{"formula": "PtNiCu₂Al₆", "sg": "P3m1, #156", "xc": "DFT-HSE06", "mean density of states in a window of roughly ±0.2 eV centred on E_F [states/eV per atom]": 0.155}
{"formula": "CoPt₃Ni₄", "sg": "Imm2, #44", "case": "biaxial ε_∥ = +1%, (100) plane", "xc": "DFT-PBEsol", "distance from platinum to the furthest atom in its first coordination sphere [angstrom]": 2.714, "strain perpendicular to the (100) plane [%]": -1.284}